Computed values

- gaseous Co(acnac)3, acnac: 4-methylamino-3-penten-2-onato: PBE0-D3(BJ) shortest Co-N distance, centre to ligand 1.930 Å, maximum centre–ligand Co–N bond distance 1.941 Å, shortest Co-O distance, centre to ligand 1.882 Å, maximum centre–ligand Co–O bond distance 1.892 Å, intrinsic atomic orbital (IAO) charge of the central Co atom 1.26 e, QTAIM charge on the central Co 1.45 e